{"compound": "amorphous InGaZnO₄ with a low mass density of 5.24 g cm⁻³", "system": "Ga atom (neighbours O at 1.78 and 1.91 Å; H at 1.71 Å; nearest metal Ga at 2.96 Å; 1.69 Å from the defect) with the most spin in its sphere at an O vacancy holding one H (charge 0; as H on metal; the missing O was bonded to 2 Ga and 1 Zn; nearest metals Ga at 1.7 Å, Ga at 1.8 Å, Zn at 3.1 Å, Zn at 3.4 Å and In at 3.8 Å)", "method": "HSE06 on r2SCAN geometries", "remark": "a learned potential made the glass; this form is never the stable one in HSE06", "s-projected atomic spin population (PAW sphere) [electrons]": 0.101, "on-site p spin magnetisation within the PAW radius [electrons]": 0.113, "d-orbital spin population in the atom's PAW sphere [electrons]": 0.008}